Simulation summary

crystal & space group & theory & formation energy [eV per atom] \\
\hline
Ge5S2SeTe2 & I4mm & PBE & -0.11 \\